{"formula": "tetragonal GaCuZr4", "sg": "No. 97", "xc": "HSE12s", "density of states N(E) averaged over approximately EF ± 0.4 eV [states/eV per atom]": 0.789}
{"formula": "Pt2MnSe6", "case": "nanosheet", "xc": "PBEsol", "electron affinity [eV]": 4.91}
{"formula": "rhombohedral Zn3Mg2Se4Te", "sg": "No. 160", "case": "neutral Te_Se (site 4 of 4), 40-atom simulation cell, with respect to the elemental phases", "xc": "PBEsol+D3(BJ)", "remark": "doubtful: it includes the strain energy of another functional's geometry", "energy of formation [eV]": 0.86}
{"formula": "tetragonal Cu2ScSi2", "sg": "No. 139", "case": "neutral V_Cu, 25-atom simulation cell, with respect to the elemental phases", "xc": "PBEsol", "energy of formation [eV]": 1.00}
{"formula": "trigonal ZrLiCsF6", "sg": "No. 149", "case": "neutral O_i, 27-atom simulation cell, with respect to the elemental phases", "xc": "SevenNet-0 (machine-learned potential)", "energy of formation [eV]": 2.27}
{"formula": "ilmenite CdSnO3", "sg": "R-3", "case": "Sc substituting for Sn, 1 in 8", "xc": "BEEF-vdW", "remark": "doubtful: it includes the strain energy of another functional's geometry", "energy of substitution [eV]": -2.66}
{"formula": "Ag2GaAl6", "sg": "C2/m", "case": "(100) surface, 16.9 Å film", "xc": "WC", "density of states N(E) averaged over approximately EF ± 0.2 eV [states/eV per atom]": 0.446}
{"formula": "monoclinic Cd6SSe3Te2", "sg": "No. 6", "case": "neutral V_Cd (site 5 of 6), 24-atom simulation cell, with respect to the elemental phases", "xc": "MACE-MPA-0+D3(BJ) (machine-learned potential)", "energy of formation [eV]": 2.29}
{"formula": "tetragonal ordered In0.75Ga0.25P(100) slab", "sg": "No. 121", "case": "t_film = 8.7 Å", "xc": "MS-PBEl", "remark": "doubtful: it includes the strain energy of another functional's geometry", "specific surface energy [J/m²]": 0.90}
{"formula": "tetragonal Ga2Pd3Mn", "sg": "No. 123", "case": "neutral Ga_Mn, 24-atom supercell", "xc": "r²SCAN", "mean outward relaxation of the nearest neighbours around the defect [Å]": -0.014, "maximum host-atom displacement [Å]": 0.068}
{"formula": "orthorhombic Na3BrI2(010) slab", "sg": "No. 71", "case": "t_film = 9.4 Å", "xc": "HSE06", "nearest-neighbor distance averaged over all atoms [Å]": 3.086, "extent of the slab's atomic coordinates along the surface normal [Å]": 6.534, "smallest interatomic separation [Å]": 2.992}
{"formula": "monoclinic GaInBP3(010) slab", "sg": "No. 8", "case": "t_film = 9.1 Å", "xc": "r2SCAN+SOC", "remark": "doubtful: it includes the strain energy of another functional's geometry", "specific surface energy [J/m²]": 0.67}
{"formula": "monoclinic Ga10AgLa2", "sg": "No. 12", "case": "Zn_Ga (site 1 of 4), 1 out of 40", "xc": "r²SCAN", "a-axis length [Å]": 6.363, "b-axis lattice constant [Å]": 6.360, "length of lattice vector c [Å]": 13.21, "mean distance between the dopant and its 4 nearest neighbours [Å]": 2.584, "volume change per atom [%]": -0.302}
{"formula": "ScPbIO6", "sg": "P312", "case": "neutral Sc interstitial, 27-atom cell", "xc": "optB88-vdW", "total spin moment per cell [μ_B]": 1, "largest atomic spin magnetic moment [μ_B]": 0.136}
{"formula": "tetragonal WTa2(001) slab", "sg": "No. 139", "case": "t_film = 4.9 Å", "xc": "mBEEF", "remark": "doubtful: it includes the strain energy of another functional's geometry", "specific surface energy [J/m²]": 2.73}
{"formula": "monoclinic ordered In0.25Ga0.75Se", "sg": "No. 8", "case": "nanosheet, 1 layer thick", "xc": "SCAN+rVV10", "remark": "doubtful", "electron affinity [eV]": 4.02}